Task: estimate the DFT-PBEsol result for Rb4Mg2IClBr6 [C2/m].
Answer: Rb2MgClBr3–Rb2MgIBr3 mixing energy (Immm endmembers as reference) -0.943 meV atom⁻¹